Simulation summary

Within rev-vdW-DF2, Al/Rh-terminated RhAl(110) with adsorbed NH3 (remark: this method missed its lab check on binding energies) is found to have an adsorption free energy in the harmonic approximation at 200 °C and 10 Pa of 0.25 eV, an adsorption free energy in the harmonic approximation at 300 °C and 10 Pa of 0.47 eV and an adsorption free energy in the harmonic approximation at 400 °C and 10 Pa of 0.68 eV.

Within rev-vdW-DF2, HCHO(ads) on Mo5Si3(110) with Si termination (remark: this method missed its lab check on binding energies) is found to have an adsorption free energy in the harmonic approximation at 200 °C and 10 Pa of -0.54 eV, an adsorption free energy in the harmonic approximation at 300 °C and 10 Pa of -0.27 eV and an adsorption free energy in the harmonic approximation at 400 °C and 10 Pa of 0.01 eV.

NHNH(ads) on Mo(110) was studied in RPBE//rev-vdW-DF2 (remark: the same calculation in rev-vdW-DF2 missed its lab check on binding energies), where its adsorption free energy in the harmonic approximation at 200 °C and 10 Pa equals -1.46 eV, its adsorption free energy in the harmonic approximation at 300 °C and 10 Pa equals -1.20 eV and its adsorption free energy in the harmonic approximation at 400 °C and 10 Pa equals -0.94 eV.

Within r²SCAN+rVV10//rev-vdW-DF2, Al(N(CH3)2)Cl2 on the Al-terminated γ-TiAl(110) surface (remark: the same calculation in rev-vdW-DF2 missed its lab check on binding energies; the slab's lower magnetic state isn't used) is found to have an adsorption free energy in the harmonic approximation at 200 °C and 10 Pa of -1.19 eV, an adsorption free energy in the harmonic approximation at 300 °C and 10 Pa of -0.90 eV and an adsorption free energy in the harmonic approximation at 400 °C and 10 Pa of -0.62 eV.

Within optB88-vdW//rev-vdW-DF2, HCN(ads) on Ni(111) (remark: the same calculation in rev-vdW-DF2 missed its lab check on binding energies) is found to have an adsorption free energy in the harmonic approximation at 200 °C and 10 Pa of -0.33 eV, an adsorption free energy in the harmonic approximation at 300 °C and 10 Pa of -0.07 eV and an adsorption free energy in the harmonic approximation at 400 °C and 10 Pa of 0.18 eV.

Within optB88-vdW//rev-vdW-DF2, AlH(N(CH3)2)2 adsorbed on Al-terminated Al3Ta(110) (remark: the same calculation in rev-vdW-DF2 missed its lab check on binding energies) is found to have an adsorption free energy in the harmonic approximation at 200 °C and 10 Pa of -1.44 eV, an adsorption free energy in the harmonic approximation at 300 °C and 10 Pa of -1.12 eV and an adsorption free energy in the harmonic approximation at 400 °C and 10 Pa of -0.81 eV.

SiH3OH(ads) on W(110) was studied in r²SCAN+rVV10//rev-vdW-DF2 (remark: the same calculation in rev-vdW-DF2 missed its lab check on binding energies; some starts fell apart, so it may be short-lived), where its adsorption free energy in the harmonic approximation at 200 °C and 10 Pa equals -2.08 eV, its adsorption free energy in the harmonic approximation at 300 °C and 10 Pa equals -1.82 eV and its adsorption free energy in the harmonic approximation at 400 °C and 10 Pa equals -1.55 eV.

SiCl3CH3* on Si-terminated t-MoSi2(112) was studied in r²SCAN+rVV10//rev-vdW-DF2 (remark: the same calculation in rev-vdW-DF2 missed its lab check on binding energies), where its adsorption free energy in the harmonic approximation at 200 °C and 10 Pa equals 0.75 eV, its adsorption free energy in the harmonic approximation at 300 °C and 10 Pa equals 0.99 eV and its adsorption free energy in the harmonic approximation at 400 °C and 10 Pa equals 1.22 eV.

SiO(ads) on Ru(10-15) was studied in rev-vdW-DF2 (remark: this method missed its lab check on binding energies), where its adsorption free energy in the harmonic approximation at 200 °C and 10 Pa equals -2.93 eV, its adsorption free energy in the harmonic approximation at 300 °C and 10 Pa equals -2.68 eV and its adsorption free energy in the harmonic approximation at 400 °C and 10 Pa equals -2.43 eV.

Al(C2H5)I2/θ-CuAl2(001) (Al-terminated) was studied in RPBE//rev-vdW-DF2 (remark: the same calculation in rev-vdW-DF2 missed its lab check on binding energies), where its adsorption free energy in the harmonic approximation at 200 °C and 10 Pa equals 0.31 eV, its adsorption free energy in the harmonic approximation at 300 °C and 10 Pa equals 0.59 eV and its adsorption free energy in the harmonic approximation at 400 °C and 10 Pa equals 0.86 eV.

Ni/Si-terminated NiSi(111) with adsorbed CH3N(CH3)CH2CHCH2 was studied in r²SCAN+rVV10//rev-vdW-DF2 (remark: the same calculation in rev-vdW-DF2 missed its lab check on binding energies), where its adsorption free energy in the harmonic approximation at 200 °C and 10 Pa equals -1.11 eV, its adsorption free energy in the harmonic approximation at 300 °C and 10 Pa equals -0.79 eV and its adsorption free energy in the harmonic approximation at 400 °C and 10 Pa equals -0.47 eV.

Within optB88-vdW//rev-vdW-DF2, CO(ads) on Co(0001) (remark: the same calculation in rev-vdW-DF2 missed its lab check on binding energies) is found to have an adsorption free energy in the harmonic approximation at 200 °C and 10 Pa of -0.58 eV, an adsorption free energy in the harmonic approximation at 300 °C and 10 Pa of -0.35 eV and an adsorption free energy in the harmonic approximation at 400 °C and 10 Pa of -0.13 eV.

Within r²SCAN+rVV10//rev-vdW-DF2, N/Ti-terminated TiN(100) with adsorbed CH3Br (remark: the same calculation in rev-vdW-DF2 missed its lab check on binding energies) is found to have an adsorption free energy in the harmonic approximation at 200 °C and 10 Pa of 0.52 eV, an adsorption free energy in the harmonic approximation at 300 °C and 10 Pa of 0.73 eV and an adsorption free energy in the harmonic approximation at 400 °C and 10 Pa of 0.94 eV.

Within rev-vdW-DF2, Ni(iPr-amd)2 adsorbed on Al/Ni-terminated NiAl(110) (iPr-amd: N,N'-diisopropylacetamidinate) (remark: this method missed its lab check on binding energies) is found to have an adsorption free energy in the harmonic approximation at 200 °C and 10 Pa of -0.36 eV, an adsorption free energy in the harmonic approximation at 300 °C and 10 Pa of 0.00 eV and an adsorption free energy in the harmonic approximation at 400 °C and 10 Pa of 0.35 eV.

Al/Sc-terminated Al3Sc(111) with adsorbed AlH3 was studied in rev-vdW-DF2 (remark: this method missed its lab check on binding energies; some starts fell apart, so it may be short-lived), where its adsorption free energy in the harmonic approximation at 200 °C and 10 Pa equals -0.76 eV, its adsorption free energy in the harmonic approximation at 300 °C and 10 Pa equals -0.52 eV and its adsorption free energy in the harmonic approximation at 400 °C and 10 Pa equals -0.29 eV.

PtI2 on the Si-terminated PtSi(011) surface (axes b < a < c) was studied in RPBE//rev-vdW-DF2 (remark: the same calculation in rev-vdW-DF2 missed its lab check on binding energies), where its adsorption free energy in the harmonic approximation at 200 °C and 10 Pa equals -1.94 eV, its adsorption free energy in the harmonic approximation at 300 °C and 10 Pa equals -1.67 eV and its adsorption free energy in the harmonic approximation at 400 °C and 10 Pa equals -1.41 eV.